Task: estimate the DFT (r2SCAN) result for trigonal RbNaOsF6 [P312].
Answer: convex hull distance ΔE_hull 50 meV/atom, cohesive energy per atom 4.15 eV/atom, volumetric mass density 4.11 g/cm^3 and E_form (SOC) -2.469 eV/atom